First-principles data

With HSE06+D3, we obtain for SbAs₃O₆ (space group P2₁, monoclinic) (temperature: 300) a lattice thermal conductivity in its best direction at 300 K by the Boltzmann equation in HSE06 of 3.22 W/(m K), a mean lattice thermal conductivity with one isotope of each element at 300 K by the Boltzmann equation in HSE06 of 1.94 W/(m K), a share of the heat-carrying phonons' scattering that is by four-phonon collisions at 300 K by the Boltzmann equation in HSE06 of 18.5 %, a free path beyond which half of the heat is carried at 300 K by the Boltzmann equation in HSE06 of 14.7 nm, a lattice thermal conductivity along a at 300 K by the Boltzmann equation in HSE06 of 1.60 W/(m K) and a lattice thermal conductivity along b at 300 K by the Boltzmann equation in HSE06 of 1.02 W/(m K).
Calculations on Pm₃Pd₂₀P₇ (space group Fm3̄m, cubic) with DFT-r2SCAN yield a density of 9.70 g/cm³, an energy above competing phases of 160 meV/atom and a states at Fermi level of 0.36 per eV per atom.
Calculations on Sn₄Sb₂Te (space group R3̄m, rhombohedral) with optB86b-vdW yield an energy of formation of -0.09 eV per atom.
With DFT-r2SCAN, we obtain for the (011̄8) face of Hf₂TiNbN₄ (space group R3̄m, rhombohedral) a surface energy of 1.47 J/m².
Calculations on HfSe₃ (space group P2₁/m, monoclinic) with HSE06+D3 yield a net moment of 0.00 μB per atom.
With DFT-r2SCAN, we obtain for AgGeSbO5 (space group Pna21) a volume of 14.1 Å³ per atom.
Calculations on the (331) face of NbFeSb half-Heusler (nonmagnetic calculation) with DFT-r2SCAN (remark: may be polar) yield a surface energy of 2.23 J/m².
With DFT-HSE06, we obtain for VW₃Se₅S₃ (space group R3m, rhombohedral) a calculated band gap of 0.00 eV.
Calculations on SmHfZr₄GeNbO₁₆ (space group P222₁, orthorhombic) with DFT-r2SCAN (remark: 4f moments left out) yield a net moment of 0.00 μB per atom.
With r²SCAN+rVV10, we obtain for KAcO₂ (space group P2₁/c, monoclinic) a net moment of 0.00 μB per atom.
Calculations on Sc₂CO (space group R3̄m, rhombohedral) with DFT-r2SCAN yield an energy of formation of -2.13 eV per atom.
With DFT-r2SCAN, we obtain for CoGa (space group P3̄1m, trigonal) a density of 8.83 g/cm³, an energy above competing phases of 33 meV/atom, a cohesive energy of 3.94 eV/atom and a states at Fermi level of 0.43 per eV per atom.